Computed values

HSEsol predicts that the (11-20) face of HgZnSSe [No. 156] (6.0 Å thick layer) has an electron affinity of 3.92 eV.

GGA-PBE predicts that a thin film exposing the (0001) face of indium oxide In2O3 (t ≈ 10 Å, outermost In atoms replaced with Sc) has an electron affinity of 4.51 eV.

HSE03 predicts that a sheet of In5GaTe6 (remark: doubtful: it includes the strain energy of another functional's geometry) has an energy of mixing from GaTe and InTe as such sheets of 6.423 meV/atom.

GGA-PBE predicts that the (100) face of Li3AgCl3Br [No. 107] (12.9 Å thick layer) has a surface energy of 0.12 J/m².

GGA-PBE predicts that HfTiGe2Si2 [No. 5] (remark: doubtful: it includes the strain energy of another functional's geometry) has an energy of formation of -0.43 eV per atom.

GGA-PBEsol predicts that the (100) surface of Ni4As3Bi [Imm2] (5.5 Å film) has a surface energy of 1.06 J/m².

RPBE gives the manganese cobalt iridium germanide Mn3Co2IrGe6 [No. 65] a calculated band gap of 0.00 eV.

GW (G0W0 from PBE) predicts that SiSeS [I212121] has a calculated band gap of 3.82 eV.